{"formula": "β-Si3N4", "sg": "P63/m", "case": "S on N's site, on the N site with 3 Si neighbours at a mean 1.73 Å, net spin 0 μB at charge +1 and 1 μB at charge 0", "xc": "HSE06 hybrid DFT", "remark": "one charge is never the lowest (negative U)", "configuration-coordinate difference ΔQ between the q = +1 and q = 0 equilibrium geometries [amu^½ Å]": 4.84, "largest single-atom relaxation between charge states +1 and 0 [Å]": 0.84}
{"formula": "InGaZnO4 (IGZO)", "sg": "P2/m, monoclinic", "case": "Sb_Ga center, no cation disorder, net spin moment per supercell 0 μB in charge state +2 and 1 μB in charge state +1", "xc": "HSE06 hybrid DFT", "remark": "one charge is never the lowest (negative U)", "configuration-coordinate difference ΔQ between the q = +2 and q = +1 equilibrium geometries [amu^½ Å]": 3.22, "largest single-atom relaxation between charge states +2 and +1 [Å]": 0.20}
{"formula": "4H-silicon carbide", "sg": "P63mc, hexagonal", "case": "(V_C–V_C) defect complex, kk configuration on C sites, total magnetic moment 0 μ_B for q = 0 and 1 μ_B for q = -1", "xc": "r2SCAN meta-GGA", "configuration-coordinate difference ΔQ between the q = 0 and q = -1 equilibrium geometries [amu^½ Å]": 1.53, "largest single-atom relaxation between charge states 0 and -1 [Å]": 0.16}
{"formula": "m-zirconia", "case": "Rh_Zr center, spin-polarized, total moment 1 μB at charge state -2 and 0 μB at charge state -3", "xc": "DD-r2SCAN", "remark": "one charge is never the lowest (negative U)", "configuration-coordinate difference ΔQ between the q = -2 and q = -3 equilibrium geometries [amu^½ Å]": 2.43, "largest single-atom relaxation between charge states -2 and -3 [Å]": 0.20}
{"formula": "β-gallium oxide", "case": "(H_i–V_O) defect complex, oxygen site having 3 gallium neighbours, mean distance 1.91 Å, excess of spin-up over spin-down worth 1 μB at charge +2 and 0 μB at charge +1, charge +2 relaxed to a metastable form", "xc": "HISS", "remark": "one charge is never the lowest (negative U); the pair isn't bound at some charges", "configuration-coordinate difference ΔQ between the q = +2 and q = +1 equilibrium geometries [amu^½ Å]": 2.91, "largest single-atom relaxation between charge states +2 and +1 [Å]": 0.24}
{"formula": "wurtzite gallium nitride", "sg": "P63mc, hexagonal", "case": "W_i center, spin magnetic moments of 0 and 1 μB in charge states +6 and +5, respectively, metastable in charge state +5", "xc": "DD-r2SCAN", "remark": "the same atoms are lower as another defect; an unsure charge correction", "configuration-coordinate difference ΔQ between the q = +6 and q = +5 equilibrium geometries [amu^½ Å]": 2.56, "largest single-atom relaxation between charge states +6 and +5 [Å]": 0.14}
{"formula": "diamond cubic silicon", "sg": "Fd-3m, cubic", "case": "Se_Si center, spin-polarized, total moment 1 μB at charge state +1 and 0 μB at charge state 0", "xc": "HSE06 hybrid DFT", "configuration-coordinate difference ΔQ between the q = +1 and q = 0 equilibrium geometries [amu^½ Å]": 0.34, "largest single-atom relaxation between charge states +1 and 0 [Å]": 0.02}
{"formula": "germanium-I", "case": "(V_Ge–N_Ge) defect complex, spin-polarized, total moment 1 μB at charge state -2 and 0 μB at charge state -3", "xc": "DD-r2SCAN", "remark": "depends on the cell's size", "configuration-coordinate difference ΔQ between the q = -2 and q = -3 equilibrium geometries [amu^½ Å]": 2.52, "largest single-atom relaxation between charge states -2 and -3 [Å]": 0.12}
{"formula": "O-vacancy defect near the interface of an amorphous HfO2 film on amorphous InGa3Zn2O8", "case": "5.0 Å deep in the a-InGa3Zn2O8 layer measured from interface 1, bonded to 2 Ga and 1 Zn", "xc": "HSE06 hybrid DFT", "remark": "one site in one model; one charge is only metastable; the glass itself may hold the carrier; includes a wider rearrangement of the stack; a lower structure may be missing; this method missed its lab check; includes rebonding", "configuration-coordinate difference ΔQ between the +2 and 0 charge states [amu^½ Å]": 24.4}
{"formula": "o-hafnium oxide", "sg": "Pca21, orthorhombic", "case": "H_i center, spin-polarized, total moment 0 μB at charge state +1 and 1 μB at charge state 0", "xc": "HISS", "remark": "one charge is never the lowest (negative U)", "configuration-coordinate difference ΔQ between the q = +1 and q = 0 equilibrium geometries [amu^½ Å]": 2.74, "largest single-atom relaxation between charge states +1 and 0 [Å]": 0.45}
{"formula": "interstitial H near the interface of amorphous HfO2 on amorphous InGaZnO4", "case": "6.8 Å into the amorphous InGaZnO4 from interface 1, bonded to 1 O at charge +1, bonded to 1 O at charge -1", "xc": "HSE06 hybrid DFT", "remark": "one site in one model; one charge is only metastable; the glass itself may hold the carrier; the H stays a proton, with its electrons on the stack's own atoms; this method missed its lab check; includes rebonding", "configuration-coordinate difference ΔQ between the +1 and -1 charge states [amu^½ Å]": 10.2}
{"formula": "C", "sg": "Fd-3m", "case": "F on C's site, net spin 1 μB at charge 0 and 2 μB at charge -1", "xc": "HSE06 hybrid DFT", "remark": "may be a broken-symmetry spin state", "configuration-coordinate difference ΔQ between the q = 0 and q = -1 equilibrium geometries [amu^½ Å]": 0.41, "largest single-atom relaxation between charge states 0 and -1 [Å]": 0.06}
{"formula": "alpha-alumina", "case": "C_i center, spin-polarized, total moment 1 μB at charge state +3 and 0 μB at charge state +2", "xc": "DD-r2SCAN", "remark": "the same atoms are lower as another defect", "configuration-coordinate difference ΔQ between the q = +3 and q = +2 equilibrium geometries [amu^½ Å]": 3.37, "largest single-atom relaxation between charge states +3 and +2 [Å]": 0.42}
{"formula": "interstitial H near the interface of Si3N4 on Si(001)", "case": "1.6 Å into the Si from interface 2, bonded to 2 Si at charge +1, bonded to 1 Si at charge -1", "xc": "HSE06 hybrid DFT", "remark": "one site in one model; this method missed its lab check; includes rebonding", "configuration-coordinate difference ΔQ between the +1 and -1 charge states [amu^½ Å]": 6.7}
{"formula": "interstitial H near the interface of amorphous HfO2 on amorphous InGaZn4O7", "case": "3.9 Å into the amorphous InGaZn4O7 from interface 2, bonded to 1 O at charge +1, bonded to 2 Zn at charge -1", "xc": "HSE06 hybrid DFT", "remark": "one site in one model; one charge is only metastable; this method missed its lab check; includes rebonding", "configuration-coordinate difference ΔQ between the +1 and -1 charge states [amu^½ Å]": 13.9}
{"formula": "α-quartz SiO2", "sg": "P3221", "case": "Br on O's site, net spin 0 μB at charge +1 and 1 μB at charge 0", "xc": "HSE06 hybrid DFT", "configuration-coordinate difference ΔQ between the q = +1 and q = 0 equilibrium geometries [amu^½ Å]": 5.32, "largest single-atom relaxation between charge states +1 and 0 [Å]": 0.89}
{"formula": "rutile titanium dioxide", "case": "Ag_Ti center, spin-polarized, total moment 0 μB at charge state +1 and 1 μB at charge state 0", "xc": "HSE06 hybrid DFT", "remark": "the same atoms are lower as another defect; depends on the cell's size", "configuration-coordinate difference ΔQ between the q = +1 and q = 0 equilibrium geometries [amu^½ Å]": 2.24, "largest single-atom relaxation between charge states +1 and 0 [Å]": 0.13}
{"formula": "HfZrO4 (HZO)", "sg": "Pc, monoclinic", "case": "Cu_Hf center, spin-polarized, total moment 4 μB at charge state +1 and 3 μB at charge state 0", "xc": "DD-r2SCAN", "remark": "one charge is never the lowest (negative U); the same atoms are lower as another defect; the spin is unsure", "configuration-coordinate difference ΔQ between the q = +1 and q = 0 equilibrium geometries [amu^½ Å]": 2.91, "largest single-atom relaxation between charge states +1 and 0 [Å]": 0.15}
{"formula": "O-vacancy defect near the interface of an amorphous HfO2 film on amorphous In3GaZn2O8", "case": "2.5 Å deep in the a-In3GaZn2O8 layer measured from interface 1, bonded to 3 In and 1 Zn", "xc": "HSE06 hybrid DFT", "remark": "one site in one model; one charge is only metastable; the glass itself may hold the carrier; a lower structure may be missing; this method missed its lab check; includes rebonding", "configuration-coordinate difference ΔQ between the +2 and 0 charge states [amu^½ Å]": 12.4}
{"formula": "oxygen vacancy near the Al2O3/Si(001) interface", "case": "depth 1.4 Å in a-Al2O3 from interface 1, top Si(001) face/Al2O3, site bound to 1 Si and 2 Al", "xc": "HSE06 hybrid DFT", "remark": "one site in one model; a nearby site is lower; a lower state of another sort isn't counted; this method missed its lab check; includes rebonding", "configuration-coordinate difference ΔQ between the +1 and 0 charge states [amu^½ Å]": 8.1}
{"formula": "an O vacancy near the interface of amorphous Al2O3 on amorphous SiO2", "case": "0.5 Å into the amorphous SiO2 from interface 1, at a site bonded to 1 Al + 1 Si", "xc": "HSE06 hybrid DFT", "remark": "one site in one model; this method missed its lab check; includes rebonding", "configuration-coordinate difference ΔQ between the +2 and 0 charge states [amu^½ Å]": 10.4}
{"formula": "wurtzite AlN", "sg": "P63mc", "case": "Zn on Al's site, net spin 2 μB at charge +1 and 1 μB at charge 0", "xc": "HSE06 hybrid DFT", "configuration-coordinate difference ΔQ between the q = +1 and q = 0 equilibrium geometries [amu^½ Å]": 1.29, "largest single-atom relaxation between charge states +1 and 0 [Å]": 0.12}
{"formula": "O vacancy near the interfaces of Hf0.5Zr0.5O2 over SiO2 on Si(001)", "case": "0.9 Å into the amorphous Hf0.5Zr0.5O2 from interface 3, the second interface of SiO2 with Hf0.5Zr0.5O2, at a site bonded to 1 Si + 2 Zr", "xc": "HSE06 hybrid DFT", "remark": "one site in one model; one charge is only metastable; the glass itself may hold the carrier; includes a wider rearrangement of the stack; not converged with the cell's size; a lower structure may be missing; this method missed its lab check; includes rebonding", "configuration-coordinate difference ΔQ between the +2 and +1 charge states [amu^½ Å]": 19.5}